When Ga2InN3 [I4/mmm] is calculated with DFT (PBEsol), the crystal density is 7.725 g/cc, the avg. NN distance r_NN is 2.080 Å, the length of lattice vector a is 3.119 Å, the lattice parameter c is 13.09 Å and the average of the 6 shortest interatomic distances from the Ga site is 2.182 Å.
We ran DFT (PBEsol) on Au2MgGeS4 [I-42m] and found that its crystal density is 5.960 g/cc, its avg. NN distance r_NN is 2.334 Å, its length of lattice vector a is 5.593 Å, its lattice parameter c is 11.03 Å and its average of the 4 shortest interatomic distances from the Mg site is 2.484 Å.
When tetragonal Na2Mg2CS [#99] is calculated with DFT (PBEsol), the crystal density is 2.137 g/cc, the avg. NN distance r_NN is 2.444 Å, the length of lattice vector a is 4.082 Å, the lattice parameter c is 6.468 Å and the average of the 2 shortest interatomic distances from the Mg site is 2.211 Å.
We ran rVV10 on brucite H2MgO2 [#164] and found that its crystal density is 2.366 g/cc, its avg. NN distance r_NN is 1.199 Å, its length of lattice vector a is 3.178 Å, its lattice parameter c is 4.680 Å and its average of the 6 shortest interatomic distances from the Mg site is 2.110 Å. Measurements on it find a density of 2.4 g/cm³ (293 K) and a = 3.147, c = 4.769 Å (brucite, 299 K, X-ray diffraction).
We ran rev-vdW-DF2 on WTiSe2Te2 [P3m1] and found that its crystal density is 7.550 g/cc, its avg. NN distance r_NN is 2.624 Å, its length of lattice vector a is 3.492 Å, its lattice parameter c is 13.43 Å and its average of the 6 shortest interatomic distances from the Ti site is 2.663 Å.
We ran DFT (PBE) on zinc blende SiC (-0.5% (001) biaxial strain) and found that its crystal density is 3.192 g/cc, its avg. NN distance r_NN is 1.892 Å, its shortest C–X distance (X in the first shell) is 1.892 Å, its longest C–X distance (X = first-shell neighbor) is 1.892 Å and its ε_⊥ (normal to the (001) plane) is 0.329 %. When unstrained SiC (3C, F-43m) is measured, the density is 3.2 g/cm³ (300 K).
We ran PBE+D3(BJ) on rhombohedral AlBiO3 [#148] and found that its crystal density is 6.769 g/cc, its avg. NN distance r_NN is 1.948 Å, its length of lattice vector a is 5.035 Å, its lattice parameter c is 19.04 Å and its average of the 6 shortest interatomic distances from the Al site is 1.912 Å. In the lab, AlBiO3 (perovskite, R3c) shows a density of 8.201 g/cm³ (from unit-cell volume).
We ran DFT (PBE) on tetragonal InBP2 [#115] and found that its crystal density is 4.309 g/cc, its avg. NN distance r_NN is 2.188 Å, its length of lattice vector a is 3.594 Å, its lattice parameter c is 5.597 Å and its average of the 4 shortest interatomic distances from the B site is 2.083 Å.